Calculated properties

With DFT (r2SCAN), we obtain for trigonal Ti$_2$VC$_3$ (P-3m1) a mean atomic volume of 10 A^3/atom. With RPBE, we obtain for orthorhombic TiNbB$_2$(001) (Amm2) a N adsorption energy (RPBE) of -2.52 eV. With DFT (r2SCAN), we obtain for cubic Zr$_4$BN$_3$ (Pm-3m) a bulk modulus K of 234 GPa. Calculations on monoclinic Sr$_2$Rh$_3$Ga$_9$ (C2/c) with DFT (r2SCAN) yield a bulk modulus K of 99 GPa. Calculations on Ag2MgGeO4 (Pc) with DD-r2SCANH with spin-orbit coupling yield a difference between the lowest direct and fundamental band gaps (E$_{dir}$ − E$_g$) in DD-r2SCANH of 0.12 eV. With r2SCAN+rVV10, we obtain for rhombohedral ordered SrSe$_{0.75}$S$_{0.25}$ (R-3m) an E$_f$ of -2.4 eV atom⁻¹. Calculations on tetragonal ordered ZnTe$_{0.25}$Se$_{0.75}$ (I-42m) with DFT (r2SCAN) yield an E$_f$ of -0.8 eV atom⁻¹. Calculations on MnPt2Se6 (C2/m) with r2SCAN+rVV10 (remark: the magnetic order is undecided) yield a net magnetization of 0.3 μ_B/atom.